DFT results

[r2SCAN+D3(BJ)] Zn2SSe [P3m1]: volume per atom = 21 Å³ per atom
[DFT-HSE06] ScIn3N4 [P3m1], (0001) in-plane biaxial strain of -1.6%: computed Eg = 1.6 eV